According to r2SCAN, CaPtAs [I41md] has a net moment of 0.00 μB per atom. At the r2SCAN level, trigonal Nb6ScMgLiO11 [P3m1] shows a density of 5.60 g/cm³, an energy above competing phases of 25 meV/atom and a cohesive energy of 6.58 eV/atom. At the PBEsol level, Na9Ti3AlAs8 [C2] shows a calculated band gap of 0.28 eV. According to r2SCAN, tetragonal RuGaSr2O6 [I4/m] has a density of 6.19 g/cm³, an energy above competing phases of -19 meV/atom and a cohesive energy of 5.27 eV/atom. According to r2SCAN, LuIn3 [Pm-3m] has a shear modulus of 25 GPa and a Young's modulus of 65 GPa. According to r2SCAN, rhombohedral Zr5Hf2N8 [R-3m] has a density of 8.45 g/cm³, an energy above competing phases of 75 meV/atom, a cohesive energy of 7.14 eV/atom and a states at Fermi level of 0.23 per eV per atom. At the r2SCAN level, Mg9W12(OH)2S24Cl16 [P3] shows a density of 4.64 g/cm³, an energy above competing phases of 12 meV/atom and a cohesive energy of 4.72 eV/atom. According to HSE06, tetragonal Al12Cs3O5N9 [P-42m] has a calculated band gap of 0.00 eV. According to PET-MAD, the tetragonal Pd5TaTe2(001) surface [I4/mmm] has an adsorption energy of whole H2S by a learned potential, which relaxed the structures of -0.12 eV. At the r2SCAN level, monoclinic NiFeP6 [C2/m] shows a calculated band gap of 0.00 eV. At the r2SCAN level, trigonal SiBCP [P3m1] shows a bulk modulus of 191 GPa. At the derived from r²SCAN, and from the RPA on the lowest face (on RPBE's orbitals, with r²SCAN's relaxation) level, delafossite copper aluminum oxide [R-3m] shows a Griffith toughness by the RPA of 0.7 MPa √m. According to r2SCAN, the (112) surface of TaW2Mo [Immm] has a work function of 4.70 eV. At the r2SCAN level, orthorhombic Hf3SiN [Cmcm] shows a volume of 15.8 Å³ per atom. At the r2SCAN level, the (101) surface of Sc2Ti6WN9 [P1] shows a surface energy of 1.43 J/m². According to r2SCAN, the hexagonal Ga2Ni3Ge(0001) surface [P6/mmm] (slab: large) has an adsorption energy of H by r2SCAN of -0.64 eV, an adsorption energy of Cl by r2SCAN of -1.24 eV and an adsorption energy of H less that of Cl by r2SCAN of 0.61 eV. At the r²SCAN+rVV10 level, the (21-30) surface of 4H-InN [P63mc] shows a surface energy of 1.76 J/m². At the DD-RSH-CAM with spin-orbit coupling level, triclinic W3Cl2F14 [P-1] shows a calculated band gap of 3.55 eV. According to r2SCAN, rhombohedral Hf2ThN2 [R-3m] has an energy of formation of -1.44 eV per atom. According to r2SCAN, tetragonal Al8OsRe7Si8 [I4mm] has a net moment of 0.00 μB per atom. At the RPA, on RPBE's structures level, the tetragonal IrMg2(103) surface [I4/mmm] (sites: 2) shows an adsorption energy of CO in the RPA of -1.55 eV. At the r2SCAN level, orthorhombic zinc tantalate (ZnTa2O6) [Pbcn] shows an energy of formation of -2.77 eV per atom. At the a learned potential, on slabs that it relaxed and DFT didn't level, Cs3Ga13As10 [Pm-3] shows a mean surface energy of the equilibrium shape, from slabs that a learned potential relaxed and DFT didn't of 0.63 J/m², a share of the equilibrium shape on its main form of face, from slabs that a learned potential relaxed and DFT didn't of 48 %, a flatness of the equilibrium shape, from slabs that a learned potential relaxed and DFT didn't of 1, an elongation of the equilibrium shape, from slabs that a learned potential relaxed and DFT didn't of 1 and a sphericity of the equilibrium shape, from slabs that a learned potential relaxed and DFT didn't of 0.98. At the r2SCAN level, BaSr2Nb6F20 [C2/c] shows a density of 4.34 g/cm³, an energy above competing phases of 30 meV/atom and a cohesive energy of 5.46 eV/atom. According to r2SCAN, TlAsTeO6 [Imma] has a density of 7.10 g/cm³, an energy above competing phases of 23 meV/atom and a cohesive energy of 3.81 eV/atom. According to PBEsol, tetragonal Ba7Cs3N [P4/mbm] has a bulk modulus of 5 GPa. According to r²SCAN+U+rVV10, CoHPO3·H2O [Pnma] has a density of 3.05 g/cm³ and an energy above competing phases of 29 meV/atom. At the r2SCAN level, tetragonal GaCu3Pt4 [I4/mmm] shows a net moment of 0.00 μB per atom. At the r2SCAN level, Rh2O3(II)-type chromia shows a net moment of 0.00 μB per atom. According to r2SCAN, Mg32Pt17 [P-4m2] has an energy of formation of -0.73 eV per atom. According to r2SCAN, orthorhombic AlMoGe [Fdd2] has an energy of formation of -0.26 eV per atom. At the r²SCAN+rVV10 level, orthorhombic AsP [Pnnm] shows a volume of 22.0 Å³ per atom.